1. H_i near SiO2/4H-SiC on the polar (0001) and (0001̄) faces (model 3), d = 2.0 Å into a-SiO2, interface 2 (4H-SiC C face, (000-1)), 1C bonded at charge +1, 1C bonded at charge -1: r2SCAN (remark: one site in one model; includes a wider rearrangement of the stack; its depth differs with its charge; the same calculation in HSE06 missed its lab check) thermodynamic transition level ε(+1/-1) relative to the 4H-SiC valence band maximum 0.52 eV
2. clean InAs (110) facet, reaction In(CH3)3(g) → In(CH3)2* + CH3* (dissociative adsorption; In(CH3)2 goes to the As atom and CH3 to the In atom) at two bonded surface atoms (bare In and bare As), 1.57 nm² surface cell: r2SCAN+rVV10 (remark: this method missed its lab check on barriers; no saddle was found; the barrier from the intact adsorbed state is unknown) E_a from the start of the path 0.00 eV
3. adsorbed cobalt cluster of 4 atoms on clean α-MoO3(010), minimum-energy configuration found, non-reacted with the surface: HSE06+D3(BJ)//r2SCAN+rVV10 (remark: the same calculation in r2SCAN+rVV10 missed its lab check; an atom lies within the surface; may include a change of the surface itself; includes the cost of raising sunken adatoms to the surface; the program warned about an electronic state) binding energy per atom relative to isolated adatoms (positive = bound) -0.62 eV
4. regular N atom (as a self-trapping site) near the interface of SiO2 on Si3N4, distance to interface 1 = 3.1 Å, in a-Si3N4, Si coordination number 3: HSE06 (remark: one site in one model) total spin magnetisation in charge state 0 0.00 μ_B
5. carbon (Fd-3m), defect pair of a substitutional magnesium atom and a substitutional aluminum atom (Mg_C–Al_C), charge 0, spin 1/2, about Cs symmetry, nucleus: C with 4 C at 1.51 to 1.55 Å, 1.51 Å from the atom with the most spin, mean of 2 alike: r2SCAN on HSE06 geometries Voronoi atomic spin population ρ 0.000 electrons
6. ruthenium aluminide (Pm-3m), zinc atoms randomly occupying ruthenium lattice sites, 6% of Ru sites, equivalent to 2.8 per 100 total lattice sites: PBEsol ρ 7.89 g/cm³, volume dilatation referred to a perfect lattice of as many sites (uncertain by no less than 0.5 percentage points) 0.5 %
7. gaseous AlMe2(SiH3), name: dimethyl(silyl)aluminium: binary-encounter-Bethe (BEB) theory on G0W0 levels//ωB97X-D3(BJ) (remark: not checked against measurements) electron energy at which the ionization cross section peaks 61 eV
8. 4H-silicon carbide, defect pair of the carbon vacancy and a substitutional germanium impurity at the silicon site (V_C–Ge_Si), hk configuration, Si(h) and C(k) sites, total magnetic moment 0 μ_B for q = +2 and 1 μ_B for q = +1: DD-r2SCAN total mass-weighted distortion ΔQ (+2/+1) 1.82 amu^½ Å, maximum displacement of any atom between the q = +2 and q = +1 geometries 0.17 Å
9. SiO2(101) (α-cristobalite, 4.9 single silanols/nm²), band of the O-H stretch of hydrogen-bonded OH bonded to Si (the higher in wavenumber of 2 such; one mode per cell) at the reacting site after the step O-SiMe3* + SiH(NMe2)3 → O-SiH(NMe2)2* + SiMe3(NMe2) (earlier: SiMe3(NMe2) binds at O-H and loses NMe2 as HNMe2), cell area 1.6 nm²: PBEsol (remark: the product may have lower forms) average bond length for the stretching mode 0.999 Å
10. amorphous indium gallium zinc oxide with an atomic ratio of In:Ga:Zn = 1:1:4, Ga atom (bonded to 4 O; 3.63 Å from the defect) at interstitial H (charge +1; as a hydroxyl; nearest metals Zn at 2.4 Å, In at 2.5 Å, Zn at 2.5 Å, In at 2.6 Å and Zn at 2.7 Å): r2SCAN (remark: such values missed their lab check; a learned potential made the glass; includes a lasting rearrangement of the glass) ⁷¹Ga quadrupolar coupling constant C_Q -16.2 MHz, quadrupole asymmetry parameter η 0.86
11. ligand-dissociation step Rh(CF3C(O)CC(CF3)O)* ⟶ Rh* + CF3C(O)CC(CF3)O* at the Rh(100) surface: harmonic transition-state theory on optB88-vdW//rev-vdW-DF2 (remark: the same calculation in rev-vdW-DF2 missed its lab check on barriers) 300 °C reverse rate constant per site at unit coverages, log10(k/s⁻¹) 4.7
12. Cl transfer from adsorbed SiCl2F to the Si/Ti-terminated C54-TiSi2(131) surface (unit cell with a < b < c) to give SiClF* and Cl*: harmonic transition-state theory on optB88-vdW//rev-vdW-DF2 (remark: the same calculation in rev-vdW-DF2 missed its lab check on barriers) decadic logarithm of the forward rate coefficient in s⁻¹ at 200 °C 12.2, decadic logarithm of the forward rate coefficient in s⁻¹ at 300 °C 12.3, decadic logarithm of the forward rate coefficient in s⁻¹ at 400 °C 12.4, 300 °C reverse rate constant per site at unit coverages, log10(k/s⁻¹) 5.7
13. amorphous indium gallium zinc oxide with an atomic ratio of In:Ga:Zn = 10:1:1, O atom (bonded to 4 In; 2.82 Å from the defect) at an O vacancy (charge +2; the missing O was bonded to 4 In; nearest metals In at 2.3 Å, In at 2.5 Å, In at 2.5 Å, In at 3.1 Å and In at 3.6 Å): LAK on r2SCAN geometries (remark: such values missed their lab check; a learned potential made the glass) electric quadrupole coupling constant C_Q of the O-17 nucleus 3.03 MHz
14. thermal ALD of MoSi2 on Mo/Si-terminated tetragonal MoSi2(110) from Mo(N(CH3)2)4, then SiH3Cl, doses: 10 Pa for 2 s then 100 Pa for 10 s, with 5 s purges: a mean-field microkinetic model on r2SCAN+rVV10//rev-vdW-DF2 (worse than guessing on published processes) (remark: this model missed its lab check; growth from the precursor alone may be false; the model has no sink for the precursor's carbon, so any that stays limits growth; some by-products' volatility is assumed; saturation is unsure, as dense layers rebuild the surface; no growth of MoSi2, with solid C favoured; that may be false, as this functional puts deposition too far uphill; the precursor alone deposits more if its residues can form a compound) net Mo deposition per ALD cycle at 400 °C 0.041 atoms/nm², net Si deposition per ALD cycle at 400 °C 0.083 atoms/nm²
15. wurtzite AlN (P63mc), Ga on Al's site next to Li on Al's site, charge -2, atom: Li with 4 N at 2.01 to 2.06 Å, part of the defect: r2SCAN ΔSCF (remark: such values missed their lab check, which had only other elements) Li 1s core-level shift with respect to Li_Al in the -2 charge state -0.02 eV, initial-state Li 1s binding-energy shift with respect to the Li_Al defect with charge -2 -0.01 eV, final-state contribution to the Li 1s core-level shift relative to Li on the Al site in charge state -2 -0.01 eV
16. the gas-phase protolysis Ru(C2H5)Cp(CO)2 + CH3SH → Ru(C2H5)(CH3S)(CO)2 + CpH: ωB97M-V//ωB97X-D3(BJ) Eckart tunneling coefficient of the highest-lying transition state at 100 °C 1, Eckart tunneling coefficient of the highest-lying transition state at 200 °C 1, Eckart tunneling coefficient of the highest-lying transition state at 300 °C 1, Eckart tunneling coefficient of the highest-lying transition state at 400 °C 1
17. amorphous HfO2 surface with OH at an areal density of 6.7 nm⁻², Cl atom (bonded to Al; accepting an H bond from O) of intact adsorbed AlMeCl2, adsorbed at a surface density of 0.84 × 10¹⁴ per cm²: PBEsol ΔSCF on r2SCAN+rVV10 geometries (remark: its lab check passed, but had no case like this; one small patch, and a learned potential made the glass; partly dissociated, with a bond stretched by over 18%) Cl 2p3/2 BE (vs. E_vac of the adsorbate-free surface, one-point calibration to experiment) 203.06 eV
18. reaction Ni(tmeda)Cl2* → Ni(CH3N(CH3)CH2CHN(CH3)CH3)Cl2* + H* on Al/Ni-terminated NiAl(110) precovered with 11.0 H per nm², 1.64 nm² cell, tmeda: tetramethylethylenediamine: r2SCAN+rVV10//rev-vdW-DF2 (remark: the same calculation in rev-vdW-DF2 missed its lab check on clean surfaces' barriers; the surface itself rearranges; may be bound too weakly, as this method favours another spin) energy barrier for the surface reaction from the adsorbed initial state 3.04 eV, E_TS − E(gas-phase reactant) 1.44 eV, transition-state destabilization relative to the clean surface, both energies referenced to the gas (positive = less stable) 0.62 eV
19. amorphous carbon-doped silicon oxide (SiCOH) with a methyl/Si molar ratio of unity (represented by Si22C22O33H66), reaction Si-O + H2S → Si-SH + H-O of one molecule with one Si-O bond, one 1.64 Å bond in a 127° Si–O–Si bridge, selected for low TS energy, attack at the Si center bearing 3 O and 1 C, leaving O shared by 2 Si, evaluated with the still intact molecule next to the bond: r2SCAN+rVV10 (remark: the glass is a bond-switching model) separation between the Si under attack and the departing O 1.65 Å, r(Si_attacked–S_molecule) 4.01 Å, separation between the incoming molecule's S and the transferred H 1.35 Å, distance d(O–H) between the leaving and transferred atoms 2.13 Å
20. bare (-111) surface of monoclinic ZrO2, top Zr atom (originally bonded to 6 O) carrying 3 dmae (the surface has 3 H on its O atoms; dmae = 2-dimethylaminoethoxide), 1.33 nm² surface cell: r2SCAN+rVV10 (remark: a state may be metastable; crowded by its periodic images) Bader atomic charge of Zr 2.69 e, total net charge on the ligands (Bader) -2.05 e, Zr atom outward displacement 0.14 Å, shortest bond distance from the Zr atom to the surface 2.05 Å, remaining surface coordination of the Zr atom, ligands excluded 4
21. aluminum antimonide (F-43m), Sb_Al at the ISF on the (111) plane, q = 0: r2SCAN (VASP) relaxation volume far from the fault 19.6 Å³
22. clean copper (100) surface, ordered monolayer of the alcohol C12H26O (R-OH → RO* + ½ H2, R = dodecyl), 4.51 × 10¹⁴ molecules/cm², 2 per cell: r2SCAN+rVV10 on rev-vdW-DF2 geometries (remark: not checked against measurements) per-molecule reaction energy ΔE_r (from the uncoated surface and gaseous reactant, ΔE_r < 0 favorable) -1.58 eV, Φ_bare 4.65 eV
23. silicon-I, defect pair of the carbon interstitial and a substitutional platinum atom (C_i–Pt_Si), lowest-energy configuration for each charge state: r2SCAN Ω_rel for q = -1 with E_F at the valence-band maximum 0.7 Å³, charge-state -1 relaxation volume, Fermi level pinned to the conduction band edge 3.5 Å³, lowest (most negative or least positive) strain derivative of the formation energy among defect orientations, (001) biaxial tension, charge state -1, Fermi level at the valence band maximum -141 meV/%, upper bound over defect orientations of the formation energy change per unit tensile biaxial strain in the (001) plane, charge -1, Fermi level at VBM 265 meV/%, rate of change of the formation energy with uniaxial-stress tensile strain along [110], q = -1, Fermi energy at the valence band edge, lowest value over orientations -108 meV/%, max ∂E_form/∂ε for [110] uniaxial stress, tension positive, maximum taken over orientations, charge state q = -1, ε_F = VBM 138 meV/%
24. the gas-phase protolysis Pt(MeCp)(CH3)3 + CH3CH2OH → Pt(CH3CH2O)(MeCp)(CH3)2 + CH4: ωB97M-V//ωB97X-D3(BJ) Eckart tunneling coefficient of the highest-lying transition state at 100 °C 4.2, Eckart tunneling coefficient of the highest-lying transition state at 200 °C 2.2, Eckart tunneling coefficient of the highest-lying transition state at 300 °C 1.7, Eckart tunneling coefficient of the highest-lying transition state at 400 °C 1.4
25. a free-standing (100) film of 6 cation layers cut from antipolar orthorhombic (Pbca) ZrO2, indexed on a 10.1 × 5.3 × 5.1 Å cell, with 4 H2O taken up on each face per 27 Å² cell: LDA on r2SCAN+rVV10 geometries (remark: the same calculation in r2SCAN+rVV10 missed its lab check; the bare film is only metastable) reaction energy per H2O taken up by the bare film (negative if exothermic) -1.551 eV
26. 4H-SiC:N (P63mc, 0.781% of Si sites, [N] = 3.8×10²⁰ cm⁻³), ordered array of neutral impurities on quasi-cubic (k) sites, 4 nearest-neighbor C, pure host's r2SCAN lattice, local symmetry C_1h, spin-orbit coupling neglected: LAK on r2SCAN geometries (remark: not checked against measurements; another form is close in energy, and other methods may prefer it) theoretical N p in-gap level position (minority spin, mean) relative to the valence band maximum 2.34 eV, theoretical onset of the minority-spin N p-derived gap state above the VBM 2.16 eV, theoretical upper edge of the minority-spin N p in-gap level relative to the VBM 2.43 eV, electron filling of the spin-minority N p-derived gap level 0.0 %, share on N of the minority-spin N p level in the gap 26 %
27. an O vacancy near the interface of amorphous Hf0.5Zr0.5O2 on amorphous SiO2, 1.2 Å into the amorphous Hf0.5Zr0.5O2 from interface 1, total charge 0, reaction: the O vacancy + H2 → 2 H on its cations: r2SCAN+rVV10 (remark: one path at one site in one model; the H2 is bound to the site; the start differs between HSE06 and r2SCAN; not checked against measurements) forward energy barrier 0.10 eV, reaction energy (negative = exothermic) -1.77 eV
28. non-crystalline In2O3, O atom (bonded to 3 In; 3.70 Å from the defect) at interstitial H (charge -1; as a hydroxyl; nearest metals In at 2.5 Å, In at 2.7 Å, In at 2.9 Å, In at 2.9 Å and In at 3.1 Å): LAK on r2SCAN geometries (remark: such values missed their lab check; a learned potential made the glass; the structure isn't a minimum in HSE06; it may ionize in a larger cell; metals trap two of the electrons, and in HSE06 such forms are almost never as stable as charge +1) electric quadrupole coupling constant C_Q of the O-17 nucleus 4.63 MHz
29. pristine Mo(110), band of the C-O stretch of O bonded to C and two Mo (the higher in wavenumber of 2 such; one mode per cell) at the reacting site after the step CoCp(CO)2 → Co(C5H5)(CO)* + CO*, cell area 1.1 nm²: rev-vdW-DF2 (remark: such values missed their lab check in r2SCAN+rVV10; the product may have lower forms) harmonic vibrational frequency 1336 cm^-1
30. SiH2(NEt2)2 adsorbed on amorphous Al2O3 with 7.2 F per nm², non-dissociative adsorption, θ = 0.45 nm⁻²: RPBE-D3//r2SCAN+rVV10 (remark: not checked against measurements; one small patch, and a learned potential made the glass; the surface is metastable, as it has a lower form) ΔE_ads (negative means binding) -1.79 eV
31. cubic Y2O3 (Ia-3), Ge on Y's site next to Zr on Y's site, charge -2, on the Y site with 6 O at 2.25 to 2.33 Å and the Y site with 6 O at 2.28 Å: r2SCAN (remark: such values missed their lab check) O 1s XPS binding energy shift from the pristine host (initial-state approximation, one atom 3.9 Å away from the defect center) -1.29 eV, O 1s XPS binding energy shift from the pristine host (initial-state approximation, one atom 4.0 Å away from the defect center) -0.22 eV, O 1s XPS binding energy shift from the pristine host (initial-state approximation, one atom 4.7 Å away from the defect center) -0.62 eV
32. glassy As2Se3, reaction Se-Se + H2 → Se-H + H-Se of one molecule with one Se-Se bond, representative site, Se–Se bond 2.36 Å, attacked Se bound to 1 Se and 1 As, leaving Se bound to 1 Se and 1 As at 108° to the bond: r2SCAN+rVV10 (remark: a learned potential made the glass) ZPE correction to the energy of the unreacted molecule next to the bond (relative to the free gas and bare glass) 0.10 eV, zero-point contribution to the energy of reaction (referenced to the isolated molecule and pristine glass) 0.12 eV